Relaxed structures from a DFT study of Re on Sn's site in Zn2SnO4 (P4122)

They can include metastable forms and reference structures, such as a clean host or a free molecule. Learned potentials proposed many of the starting structures, and made any amorphous part.

A periodic cell (O64ReSn15Zn32, charge -1, net moment 4 μB), relaxed in HSE06:
112
Lattice="6.133 6.133 -8.6148 6.133 -6.133 -8.6148 -6.133 6.133 -8.6148" pbc="T T T"
Zn 4.747 6.132 -23.694
O 4.549 3.2 -21.63
O 4.561 6.059 -21.593
Zn 6.135 4.749 -21.541
O 7.716 3.202 -21.446
Zn 4.577 7.687 -20.464
O 2.931 4.548 -19.479
Sn 7.572 3.067 -19.384
O 6.203 4.561 -19.436
O 2.933 1.578 -19.26
O 6.204 1.571 -19.33
O 9.063 1.585 -19.293
O 2.929 7.718 -19.295
Zn 4.575 4.578 -18.308
O 1.616 0.098 -17.278
O 7.702 0.073 -17.284
O 1.603 2.925 -17.324
O 7.716 2.93 -17.324
O 1.573 6.206 -17.284
O 1.585 9.07 -17.325
O 4.516 0.098 -17.187
O 10.696 0.072 -17.181
Zn 0.012 1.379 -17.227
Zn 6.119 1.379 -17.238
Sn 9.2 1.44 -17.232
Re 3.066 1.474 -17.232
O 4.558 6.206 -17.181
Sn 3.065 7.577 -17.233
O 4.529 2.925 -17.141
Zn 1.557 4.578 -16.157
O 3.199 1.578 -15.205
O 9.334 1.584 -15.171
O 3.204 7.718 -15.171
Zn 4.73 -0.002 -15.087
O -0.071 1.571 -15.135
O 6.053 1.566 -15.139
Sn -1.44 3.066 -15.082
Sn 4.691 3.066 -15.079
Zn -1.385 6.133 -15.078
Zn 4.746 6.132 -15.079
O -0.071 7.704 -15.13
Sn -1.436 9.2 -15.078
O 3.206 -1.583 -14.983
O 9.337 -1.586 -14.986
O 3.201 4.548 -14.985
O -0.072 4.56 -15.029
O 6.059 4.559 -15.029
O -0.067 10.696 -15.032
Zn 1.559 1.552 -14.013
Zn 7.681 1.552 -14.006
Zn 1.555 7.687 -14.001
O 4.551 -2.931 -13.014
O 4.558 -0.07 -12.978
O -1.585 3.202 -13.02
O 4.545 3.197 -13.02
O -1.575 6.062 -12.973
O 4.56 6.059 -12.974
Sn 3.067 -1.442 -12.922
Zn 6.132 -1.381 -12.927
Sn 9.199 -1.443 -12.924
O 1.574 -0.071 -12.877
O 7.705 -0.074 -12.876
Zn -0.003 4.749 -12.924
Sn 3.065 4.689 -12.924
Zn 6.133 4.751 -12.923
O 1.571 6.06 -12.872
O 7.72 -2.936 -12.831
O 1.582 3.2 -12.835
O 7.713 3.202 -12.835
Zn 4.575 1.552 -11.845
Zn -1.56 7.685 -11.837
O 2.929 -1.584 -10.862
O -3.207 4.55 -10.866
O 2.929 4.548 -10.864
Sn 7.574 -3.067 -10.771
O 6.206 -1.574 -10.821
Zn 1.384 0 -10.772
Zn 7.519 -0.001 -10.771
Sn 1.436 3.068 -10.773
Sn 7.57 3.065 -10.773
O 0.066 4.563 -10.818
O 6.207 4.564 -10.818
Zn 1.385 6.132 -10.771
O 6.212 -4.567 -10.711
O 0.07 1.571 -10.72
O 2.927 1.585 -10.678
O 6.204 1.57 -10.72
Zn 4.578 -1.554 -9.693
Zn -1.566 4.592 -9.69
Zn 4.577 4.577 -9.694
O 1.571 0.072 -8.669
O 1.583 2.93 -8.71
O 4.56 0.072 -8.566
Zn -0.001 1.384 -8.618
Sn 3.066 1.44 -8.618
Zn 6.133 1.384 -8.617
O 4.55 -3.203 -8.527
O -1.586 2.937 -8.525
O 4.549 2.93 -8.525
Zn 1.555 -1.554 -7.543
Zn -4.568 4.593 -7.545
Zn 1.555 4.578 -7.541
O 3.205 1.584 -6.557
O -0.072 1.57 -6.516
Sn -1.438 3.066 -6.462
O 3.203 -1.584 -6.372
O -0.075 4.565 -6.417
Zn 1.557 1.552 -5.39
Sn 3.064 -1.442 -4.313
O 1.574 -0.07 -4.258
Zn -1.55 1.552 -3.229
Zn 1.401 -0.002 -2.148

A periodic cell (O64ReSn15Zn32, charge +3), relaxed in DD-RSH-CAM with forces of up to 0.20 eV/Å left:
112
Lattice="6.133 6.133 -8.6148 6.133 -6.133 -8.6148 -6.133 6.133 -8.6148" pbc="T T T"
Zn 4.718 6.121 -23.697
O 4.542 3.198 -21.633
O 4.548 6.038 -21.591
Zn 6.125 4.734 -21.524
O 7.742 3.204 -21.445
Zn 4.576 7.665 -20.466
O 2.933 4.537 -19.481
Sn 7.611 3.074 -19.395
O 6.229 4.542 -19.433
O 6.241 1.583 -19.299
O 9.081 1.595 -19.279
O 2.926 7.755 -19.278
O 3.029 1.643 -19.055
Zn 4.59 4.622 -18.345
O 7.692 0.102 -17.274
O 4.373 0.199 -17.334
O 1.705 2.852 -17.322
O 7.729 2.938 -17.336
O 1.579 6.214 -17.286
O 1.603 9.068 -17.327
O 10.706 0.102 -17.191
Re 3.066 1.355 -17.233
Sn 9.199 1.443 -17.232
Zn 6.224 1.497 -17.226
O 4.553 6.214 -17.179
Sn 3.066 7.568 -17.232
O 1.759 0.199 -17.133
O 4.427 2.853 -17.143
Zn 1.542 4.622 -16.12
Zn 1.564 10.492 -15.981
O 3.104 1.641 -15.41
O -0.109 1.583 -15.165
O 5.966 1.569 -15.185
O 9.317 1.594 -15.185
O 3.206 7.755 -15.187
Sn -1.479 3.074 -15.071
Sn 4.68 3.123 -15.112
O 6.05 4.558 -15.071
Zn -1.396 6.137 -15.087
Zn 4.752 6.162 -15.073
O -0.084 7.718 -15.117
Sn -1.458 9.194 -15.075
O 9.339 -1.594 -14.968
O 3.259 -1.532 -14.975
O -0.097 4.542 -15.032
O 3.199 4.536 -14.984
O -0.089 10.683 -15.016
Zn 4.863 -0.025 -14.902
Zn 7.695 1.542 -13.986
Zn 1.556 7.665 -13.999
Zn 1.389 1.549 -13.915
O 4.521 3.171 -13.081
O 4.561 -2.923 -13.027
O -1.61 3.204 -13.02
Zn 6.128 4.689 -12.971
O -1.583 6.04 -12.963
O 4.574 6.027 -12.976
Sn 3.073 -1.45 -12.906
Sn 9.196 -1.453 -12.928
Zn 6.137 -1.444 -12.88
O 1.582 -0.093 -12.887
O 4.56 -0.085 -12.938
O 7.691 -0.106 -12.875
Zn 0.007 4.734 -12.941
Sn 3.068 4.68 -12.922
O 1.584 6.038 -12.874
O 7.744 -2.962 -12.769
O 1.59 3.197 -12.832
O 7.703 3.21 -12.823
Zn -1.392 7.682 -11.933
Zn 4.57 7.675 -11.865
Zn 4.574 1.563 -11.815
O 2.932 -1.583 -10.872
O 2.926 4.538 -10.882
O -3.261 4.601 -10.875
O 6.215 -1.576 -10.779
Zn 1.395 0.004 -10.762
Zn 7.513 0.028 -10.776
Sn 1.456 3.061 -10.775
Sn 7.564 3.068 -10.765
O 0.088 4.55 -10.834
O 6.202 4.553 -10.812
Zn 1.414 6.121 -10.768
O 6.299 -4.564 -10.665
Sn 7.585 -3.009 -10.739
O 0.083 1.585 -10.733
O 2.927 1.595 -10.669
O 6.216 1.588 -10.711
Zn -1.565 4.359 -9.869
Zn 4.556 -1.517 -9.673
Zn 4.56 4.572 -9.677
O 1.583 0.1 -8.678
O 1.59 2.933 -8.729
Zn 6.041 -4.636 -8.624
O 4.549 0.1 -8.558
Zn 0.008 1.387 -8.626
Zn 6.124 1.387 -8.61
Sn 3.066 1.461 -8.617
O 4.537 -3.195 -8.514
O -1.604 2.935 -8.523
O 4.543 2.933 -8.506
Zn 1.576 -1.517 -7.562
Zn 1.572 4.572 -7.558
O 3.205 1.594 -6.566
O -0.084 1.588 -6.524
Sn -1.432 3.069 -6.47
O 3.2 -1.583 -6.363
O -0.07 4.553 -6.423
Zn 1.558 1.563 -5.42
Sn 3.058 -1.45 -4.329
O 1.572 -0.085 -4.297
Zn 1.268 -0.025 -2.333

A periodic cell (O64ReSn15Zn32, charge +2, net moment 1 μB), relaxed in DD-RSH-CAM with forces of up to 0.40 eV/Å left:
112
Lattice="6.133 6.133 -8.6148 6.133 -6.133 -8.6148 -6.133 6.133 -8.6148" pbc="T T T"
Zn 4.733 6.13 -23.696
O 4.542 3.196 -21.637
O 4.556 6.041 -21.594
Zn 6.132 4.735 -21.526
O 7.737 3.197 -21.435
Zn 4.584 7.674 -20.465
O 2.935 4.54 -19.492
Sn 7.601 3.064 -19.387
O 6.227 4.539 -19.428
O 6.237 1.574 -19.308
O 9.084 1.592 -19.278
O 2.928 7.749 -19.283
O 3.032 1.629 -19.134
Zn 4.583 4.614 -18.339
O 7.707 0.084 -17.281
O 4.434 0.165 -17.273
Re 3.042 1.403 -17.254
O 1.687 2.879 -17.335
O 7.719 2.923 -17.335
O 1.583 6.22 -17.288
O 1.597 9.072 -17.331
O 10.71 0.103 -17.192
Zn 6.181 1.42 -17.231
Sn 9.194 1.443 -17.23
O 4.554 6.218 -17.187
Sn 3.071 7.58 -17.237
O 1.78 0.189 -17.075
O 4.395 2.861 -17.147
Zn 1.552 4.615 -16.128
Zn 1.558 10.529 -16.005
O 3.184 1.584 -15.296
O -0.086 1.585 -15.169
O 6.008 1.57 -15.178
O 9.33 1.59 -15.186
O 3.205 7.736 -15.189
Sn -1.464 3.069 -15.074
Sn 4.663 3.071 -15.091
O 6.027 4.534 -15.073
Zn -1.395 6.134 -15.087
Zn 4.742 6.137 -15.083
O -0.084 7.714 -15.123
Sn -1.459 9.188 -15.078
O 3.23 -1.577 -14.969
O 9.34 -1.596 -14.976
Zn 4.764 -0.003 -15.009
O -0.093 4.546 -15.036
O 3.202 4.529 -14.979
O -0.096 10.681 -15.021
Zn 1.508 1.544 -13.989
Zn 7.679 1.541 -14.007
Zn 1.555 7.667 -13.998
O 4.533 3.178 -13.053
O 4.562 -2.933 -13.023
O 4.557 -0.088 -12.966
O -1.602 3.201 -13.026
Zn 6.127 4.689 -12.973
O -1.581 6.039 -12.969
O 4.573 6.027 -12.973
Sn 3.074 -1.456 -12.911
Zn 6.134 -1.41 -12.917
Sn 9.203 -1.449 -12.936
O 1.585 -0.095 -12.889
O 7.703 -0.1 -12.879
Zn 0.006 4.732 -12.934
Sn 3.069 4.676 -12.922
O 1.585 6.036 -12.874
O 7.745 -2.958 -12.798
O 1.595 3.193 -12.831
O 7.71 3.208 -12.825
Zn -1.453 7.676 -11.89
Zn 4.58 7.67 -11.858
Zn 4.577 1.548 -11.829
O 2.931 -1.591 -10.872
O 2.926 4.536 -10.879
O -3.256 4.607 -10.873
Sn 7.593 -3.025 -10.768
O 6.222 -1.583 -10.799
Zn 1.397 0.001 -10.769
Zn 7.521 0.019 -10.779
Sn 1.449 3.056 -10.775
Sn 7.574 3.069 -10.77
O 0.087 4.551 -10.827
O 6.217 4.561 -10.806
Zn 1.412 6.12 -10.772
O 6.298 -4.576 -10.671
O 0.086 1.575 -10.729
O 2.929 1.59 -10.67
O 6.222 1.586 -10.717
Zn -1.56 4.514 -9.77
Zn 4.567 -1.525 -9.687
Zn 4.565 4.575 -9.684
O 1.582 0.089 -8.673
O 1.591 2.93 -8.726
Zn 6.05 -4.636 -8.627
O 4.553 0.095 -8.566
Zn 0.008 1.39 -8.629
Zn 6.126 1.388 -8.614
Sn 3.065 1.454 -8.622
O 4.536 -3.193 -8.518
O -1.603 2.948 -8.522
O 4.542 2.932 -8.512
Zn 1.557 -1.539 -7.557
Zn 1.556 4.569 -7.548
O 3.205 1.588 -6.572
O -0.09 1.578 -6.527
Sn -1.44 3.061 -6.467
O 3.201 -1.594 -6.366
O -0.095 4.564 -6.43
Zn 1.555 1.556 -5.428
Sn 3.067 -1.456 -4.327
O 1.573 -0.091 -4.309
Zn 1.313 -0.02 -2.327

A periodic cell (O64ReSn15Zn32, charge +1, net moment 2 μB), relaxed in DD-RSH-CAM with forces of up to 0.30 eV/Å left:
112
Lattice="6.133 6.133 -8.6148 6.133 -6.133 -8.6148 -6.133 6.133 -8.6148" pbc="T T T"
Zn 4.731 6.13 -23.692
O 4.541 3.199 -21.641
O 4.552 6.041 -21.591
Zn 6.13 4.736 -21.534
O 7.727 3.202 -21.429
Zn 4.583 7.679 -20.464
O 2.935 4.537 -19.497
Sn 7.586 3.064 -19.381
O 6.223 4.547 -19.427
O 6.216 1.579 -19.305
O 9.066 1.59 -19.28
O 2.927 7.736 -19.279
O 2.934 1.563 -19.245
Zn 4.578 4.607 -18.326
O 7.706 0.087 -17.278
O 1.699 2.904 -17.33
O 7.72 2.927 -17.331
O 1.586 6.229 -17.281
O 1.599 9.083 -17.338
O 10.691 0.089 -17.187
O 1.679 0.161 -17.226
O 4.454 0.161 -17.24
Re 3.067 1.445 -17.231
Zn 6.17 1.414 -17.222
Sn 9.197 1.446 -17.234
O 4.547 6.227 -17.184
Sn 3.068 7.595 -17.231
O 4.432 2.905 -17.137
Zn 1.555 4.607 -16.14
Zn 1.558 10.68 -16.11
O -0.085 1.58 -15.16
O 3.197 1.563 -15.219
O 6.022 1.574 -15.163
O 9.334 1.591 -15.188
O 3.204 7.736 -15.183
Sn -1.454 3.067 -15.08
Sn 4.664 3.066 -15.075
Zn -1.394 6.134 -15.082
Zn 4.737 6.139 -15.079
O -0.088 7.715 -15.128
Sn -1.45 9.198 -15.076
O 3.215 -1.576 -14.97
O 9.335 -1.595 -14.977
Zn 4.728 0.008 -15.024
O -0.089 4.549 -15.038
O 3.198 4.536 -14.968
O 6.027 4.541 -15.05
O -0.089 10.69 -15.033
Zn 1.531 1.542 -13.998
Zn 7.68 1.545 -14.005
Zn 1.548 7.68 -13.999
O 4.548 -2.929 -13.026
O 4.554 -0.092 -12.955
O -1.595 3.201 -13.034
O 4.534 3.193 -13.035
O -1.583 6.037 -12.972
O 4.558 6.037 -12.971
Sn 3.069 -1.455 -12.914
Sn 9.2 -1.452 -12.933
Zn 6.133 -1.402 -12.916
O 1.581 -0.096 -12.878
O 7.708 -0.096 -12.88
Zn 0.001 4.736 -12.93
Sn 3.065 4.682 -12.917
Zn 6.133 4.73 -12.934
O 1.58 6.041 -12.874
O 7.731 -2.94 -12.817
O 1.591 3.2 -12.823
O 7.716 3.204 -12.826
Zn -1.533 7.675 -11.851
Zn 4.58 1.55 -11.831
O 2.929 -1.596 -10.87
O 2.929 4.538 -10.873
O -3.215 4.558 -10.88
Sn 7.601 -3.065 -10.778
O 6.236 -1.592 -10.8
Zn 1.394 0.001 -10.768
Zn 7.527 0.005 -10.772
Sn 1.449 3.064 -10.772
Sn 7.578 3.072 -10.774
O 0.089 4.556 -10.818
O 6.234 4.572 -10.807
Zn 1.401 6.131 -10.773
O 6.244 -4.558 -10.687
O 0.086 1.581 -10.722
O 2.927 1.591 -10.666
O 6.225 1.584 -10.717
Zn 4.582 -1.543 -9.689
Zn -1.558 4.548 -9.741
Zn 4.582 4.574 -9.691
O 1.58 0.092 -8.666
O 1.59 2.928 -8.725
Zn 6.096 -4.718 -8.628
O 4.552 0.092 -8.569
Zn 0.001 1.394 -8.619
Zn 6.13 1.394 -8.616
Sn 3.065 1.452 -8.618
O 4.544 -3.208 -8.516
O 4.542 2.928 -8.51
O -1.6 2.951 -8.514
Zn 1.549 -1.541 -7.545
Zn 1.548 4.574 -7.543
O 3.206 1.592 -6.57
O -0.092 1.585 -6.518
Sn -1.447 3.07 -6.464
O 3.202 -1.595 -6.365
O -0.104 4.572 -6.427
Zn 1.553 1.55 -5.404
Sn 3.064 -1.456 -4.322
O 1.579 -0.092 -4.281
Zn -1.546 1.545 -3.232
Zn 1.402 0.007 -2.211

A periodic cell (O64ReSn15Zn32, net moment 3 μB), relaxed in DD-RSH-CAM with forces of up to 0.18 eV/Å left:
112
Lattice="6.133 6.133 -8.6148 6.133 -6.133 -8.6148 -6.133 6.133 -8.6148" pbc="T T T"
Zn 4.734 6.132 -23.695
O 4.538 3.197 -21.644
O 4.556 6.042 -21.59
Zn 6.134 4.737 -21.541
O 7.727 3.201 -21.433
Zn 4.583 7.681 -20.463
O 2.928 4.536 -19.492
Sn 7.58 3.065 -19.382
O 6.223 4.555 -19.434
O 2.929 1.584 -19.255
O 6.222 1.578 -19.334
O 9.063 1.594 -19.282
O 2.929 7.728 -19.282
Zn 4.58 4.583 -18.31
O 1.615 0.114 -17.279
O 7.708 0.091 -17.28
O 1.604 2.928 -17.334
O 7.727 2.933 -17.334
O 1.578 6.225 -17.28
O 1.595 9.069 -17.337
O 4.517 0.114 -17.185
O 10.689 0.091 -17.184
Zn 0.01 1.393 -17.229
Zn 6.122 1.393 -17.236
Re 3.065 1.485 -17.233
Sn 9.198 1.45 -17.234
O 4.554 6.224 -17.185
Sn 3.066 7.587 -17.231
O 4.528 2.927 -17.13
Zn 1.552 4.584 -16.155
O 3.203 1.584 -15.211
O 9.336 1.595 -15.185
O 3.203 7.727 -15.182
Zn 4.719 -0.002 -15.085
O -0.091 1.578 -15.131
O 6.037 1.574 -15.132
Sn -1.448 3.067 -15.081
Sn 4.682 3.065 -15.081
Zn -1.399 6.134 -15.079
Zn 4.732 6.132 -15.08
O -0.09 7.71 -15.127
Sn -1.446 9.198 -15.081
O 3.204 -1.593 -14.973
O 9.337 -1.597 -14.973
O 3.203 4.536 -14.974
O -0.091 4.556 -15.031
O 6.04 4.553 -15.031
O -0.089 10.689 -15.036
Zn 1.552 1.545 -14.013
Zn 7.679 1.544 -14.006
Zn 1.549 7.68 -14.001
O 4.54 -2.933 -13.027
O 4.553 -0.089 -12.973
O -1.595 3.201 -13.031
O 4.535 3.196 -13.031
O -1.58 6.043 -12.971
O 4.554 6.041 -12.973
Sn 3.066 -1.451 -12.927
Sn 9.202 -1.451 -12.924
Zn 6.131 -1.392 -12.927
O 1.579 -0.09 -12.879
O 7.712 -0.093 -12.877
Zn -0.002 4.737 -12.924
Sn 3.066 4.682 -12.928
Zn 6.133 4.741 -12.923
O 1.577 6.041 -12.874
O 7.73 -2.937 -12.818
O 1.594 3.198 -12.821
O 7.724 3.199 -12.824
Zn 4.583 1.546 -11.845
Zn -1.553 7.678 -11.837
Zn 4.587 7.678 -11.845
O 2.929 -1.594 -10.877
O -3.206 4.54 -10.878
O 2.927 4.537 -10.878
Sn 7.583 -3.071 -10.767
O 6.225 -1.58 -10.82
Zn 1.398 0.001 -10.771
Zn 7.533 -0.001 -10.77
Sn 1.444 3.064 -10.768
Sn 7.582 3.068 -10.771
O 0.088 4.556 -10.815
O 6.225 4.557 -10.817
Zn 1.397 6.133 -10.77
O 6.227 -4.559 -10.718
O 0.088 1.576 -10.723
O 2.929 1.595 -10.667
O 6.225 1.578 -10.723
Zn 4.583 -1.547 -9.695
Zn -1.559 4.599 -9.691
Zn 4.583 4.586 -9.696
O 1.578 0.091 -8.665
O 1.594 2.932 -8.719
O 4.554 0.091 -8.57
Zn -0.001 1.396 -8.618
Zn 6.133 1.396 -8.617
Sn 3.066 1.451 -8.618
O 4.538 -3.201 -8.515
O -1.595 2.937 -8.514
O 4.538 2.932 -8.516
Zn 1.548 -1.546 -7.54
Zn -4.575 4.598 -7.545
Zn 1.549 4.586 -7.539
O 3.203 1.594 -6.569
O -0.093 1.579 -6.512
Sn -1.452 3.068 -6.464
O 3.203 -1.594 -6.359
O -0.093 4.556 -6.418
Zn 1.549 1.546 -5.389
Sn 3.066 -1.451 -4.31
O 1.579 -0.089 -4.262
Zn 1.412 -0.001 -2.15

A periodic cell (O64ReSn15Zn32, charge -1), relaxed in DD-RSH-CAM with forces of up to 0.12 eV/Å left:
112
Lattice="6.133 6.133 -8.6148 6.133 -6.133 -8.6148 -6.133 6.133 -8.6148" pbc="T T T"
Zn 4.746 6.136 -23.7
O 4.54 3.202 -21.647
O 4.556 6.043 -21.595
Zn 6.132 4.736 -21.542
O 7.718 3.198 -21.43
O 2.936 4.549 -19.502
Sn 7.573 3.066 -19.381
O 6.219 4.558 -19.432
O 2.875 1.57 -19.347
O 6.214 1.581 -19.338
O 9.051 1.593 -19.279
O 2.935 7.721 -19.282
Zn 4.572 4.564 -18.295
O 1.582 2.954 -17.356
O 1.582 0.076 -17.323
O 7.712 0.096 -17.282
O 7.731 2.938 -17.338
O 1.58 6.226 -17.28
O 1.594 9.063 -17.339
O 10.687 0.095 -17.184
Zn 0.044 1.39 -17.236
Zn 6.087 1.389 -17.229
Re 3.066 1.487 -17.232
Sn 9.2 1.455 -17.231
O 4.551 6.227 -17.184
Sn 3.065 7.586 -17.233
O 4.55 0.075 -17.142
O 4.55 2.955 -17.109
Zn 1.559 4.563 -16.169
Zn 7.672 4.58 -16.149
O 9.346 1.591 -15.184
O 3.198 7.722 -15.183
Zn 4.697 0.019 -15.092
O -0.081 1.58 -15.128
O 3.257 1.571 -15.118
O 6.071 1.578 -15.125
Sn 4.679 3.048 -15.073
Sn -1.441 3.064 -15.086
Zn -1.395 6.133 -15.077
Zn 4.729 6.124 -15.078
O -0.093 7.714 -15.129
Sn -1.45 9.204 -15.078
O 9.334 -1.592 -14.98
O -0.088 4.557 -15.032
O 3.196 4.551 -14.963
O 6.04 4.557 -15.021
O -0.089 10.687 -15.036
Zn 1.592 1.543 -14.036
Zn 7.686 1.547 -14.007
Zn 1.546 7.68 -13.999
O 4.529 -2.938 -13.028
O 4.553 -0.102 -12.953
O -1.586 3.198 -13.036
O 4.548 3.214 -13.009
O -1.578 6.04 -12.976
O 4.544 6.047 -12.971
Sn 3.063 -1.456 -12.919
Sn 9.199 -1.452 -12.929
Zn 6.135 -1.393 -12.929
O 1.577 -0.093 -12.874
O 7.72 -0.087 -12.879
Zn 0 4.735 -12.923
Sn 3.066 4.679 -12.922
Zn 6.129 4.74 -12.921
O 1.577 6.043 -12.87
O 7.718 -2.919 -12.84
O 1.591 3.202 -12.818
O 7.736 3.195 -12.821
Zn -1.547 1.548 -11.852
Zn 4.588 1.549 -11.854
Zn -1.593 7.676 -11.815
Zn 4.578 7.681 -11.843
O 2.925 -1.594 -10.871
O -3.186 4.518 -10.889
O 2.932 4.542 -10.869
Sn 7.585 -3.085 -10.776
O 6.226 -1.576 -10.83
Zn 1.394 0 -10.773
Zn 7.536 -0.009 -10.771
Sn 1.45 3.072 -10.773
Sn 7.589 3.068 -10.774
O 0.087 4.553 -10.815
O 6.231 4.551 -10.827
Zn 1.386 6.136 -10.765
O 6.194 -4.555 -10.726
O 0.092 1.581 -10.721
O 2.929 1.596 -10.664
O 6.229 1.578 -10.723
Zn 4.594 -1.552 -9.702
Zn -1.56 4.621 -9.673
Zn 4.599 4.595 -9.698
O 1.579 0.094 -8.663
O 1.593 2.934 -8.722
O 4.553 0.094 -8.572
Zn -0.004 1.397 -8.614
Zn 6.136 1.397 -8.621
Sn 3.066 1.453 -8.618
O 4.535 -3.194 -8.514
O -1.595 2.93 -8.51
O 4.54 2.933 -8.514
Zn -4.574 4.622 -7.563
Zn 1.534 4.596 -7.537
O 3.203 1.596 -6.571
O -0.097 1.579 -6.512
Sn -1.457 3.069 -6.46
O 3.208 -1.596 -6.365
O -0.099 4.552 -6.408
O -2.948 4.519 -6.346
Zn 1.543 1.549 -5.381
Sn 3.068 -1.455 -4.315
O 1.579 -0.102 -4.282
Zn 1.434 0.019 -2.144

A periodic cell (O64ReSn15Zn32, charge -1, net moment 2 μB), relaxed in DD-RSH-CAM with forces of up to 0.26 eV/Å left:
112
Lattice="6.133 6.133 -8.6148 6.133 -6.133 -8.6148 -6.133 6.133 -8.6148" pbc="T T T"
Zn 4.737 6.132 -23.694
O 4.541 3.201 -21.644
O 4.553 6.04 -21.591
Zn 6.135 4.737 -21.541
O 7.725 3.202 -21.433
Zn 4.583 7.68 -20.464
O 2.931 4.537 -19.486
Sn 7.58 3.066 -19.382
O 6.221 4.555 -19.434
O 2.929 1.583 -19.258
O 6.219 1.577 -19.331
O 9.062 1.59 -19.284
O 2.928 7.725 -19.284
Zn 4.583 4.585 -18.308
O 1.615 0.112 -17.281
O 7.709 0.09 -17.281
O 1.606 2.925 -17.337
O 7.723 2.931 -17.333
O 1.579 6.225 -17.283
O 1.592 9.068 -17.337
O 4.517 0.113 -17.184
O 10.688 0.09 -17.183
Zn 0.01 1.392 -17.23
Zn 6.122 1.392 -17.235
Re 3.066 1.475 -17.234
Sn 9.198 1.451 -17.234
O 4.553 6.224 -17.182
Sn 3.067 7.588 -17.232
O 4.526 2.925 -17.127
Zn 1.549 4.586 -16.157
O 3.203 1.584 -15.208
O 9.336 1.591 -15.183
O 3.204 7.724 -15.18
Zn 4.718 -0.001 -15.086
O -0.088 1.578 -15.134
O 6.037 1.574 -15.134
Sn -1.448 3.068 -15.082
Sn 4.685 3.069 -15.073
Zn -1.396 6.135 -15.079
Zn 4.736 6.132 -15.079
O -0.087 7.71 -15.128
Sn -1.445 9.197 -15.081
O 3.203 -1.592 -14.973
O 9.337 -1.594 -14.971
O 3.201 4.537 -14.979
O -0.089 4.555 -15.031
O 6.044 4.555 -15.031
O -0.087 10.689 -15.034
Zn 1.549 1.548 -14.008
Zn 7.677 1.546 -14.005
Zn 1.548 7.68 -14
O 4.541 -2.931 -13.027
O 4.552 -0.087 -12.975
O -1.593 3.202 -13.031
O 4.539 3.195 -13.028
O -1.581 6.045 -12.973
O 4.554 6.042 -12.975
Sn 9.197 -1.455 -12.92
Sn 3.065 -1.449 -12.925
Zn 6.132 -1.391 -12.929
O 1.58 -0.088 -12.877
O 7.711 -0.091 -12.875
Zn -0.003 4.737 -12.924
Sn 3.068 4.678 -12.93
Zn 6.133 4.742 -12.921
O 1.579 6.04 -12.874
O 7.726 -2.938 -12.822
O 1.59 3.201 -12.821
O 7.724 3.202 -12.824
Zn 4.583 1.546 -11.843
Zn -1.55 7.68 -11.842
O 2.928 -1.593 -10.876
O -3.204 4.541 -10.877
O 2.927 4.539 -10.879
Sn 7.58 -3.065 -10.777
O 6.221 -1.579 -10.819
Zn 1.395 0.002 -10.771
Zn 7.529 -0.001 -10.771
Sn 1.444 3.064 -10.769
Sn 7.582 3.069 -10.772
O 0.086 4.556 -10.816
O 6.224 4.559 -10.818
Zn 1.395 6.133 -10.771
O 6.228 -4.559 -10.717
O 0.086 1.577 -10.722
O 2.928 1.593 -10.667
O 6.224 1.579 -10.72
Zn 4.581 -1.547 -9.693
Zn -1.559 4.595 -9.692
Zn 4.582 4.584 -9.696
O 1.578 0.09 -8.668
O 1.592 2.931 -8.719
O 4.554 0.089 -8.568
Zn 0.001 1.397 -8.618
Sn 3.066 1.449 -8.618
Zn 6.131 1.397 -8.617
O 4.541 -3.203 -8.516
O -1.592 2.936 -8.514
O 4.54 2.931 -8.516
Zn 1.551 -1.547 -7.542
Zn -4.575 4.595 -7.544
Zn 1.55 4.583 -7.54
O 3.204 1.593 -6.569
O -0.092 1.579 -6.515
Sn -1.45 3.068 -6.465
O 3.203 -1.593 -6.359
O -0.093 4.559 -6.417
Zn 1.549 1.546 -5.393
Sn 3.067 -1.449 -4.31
O 1.58 -0.088 -4.26
Zn -1.545 1.546 -3.231
Zn 1.414 -0.001 -2.15
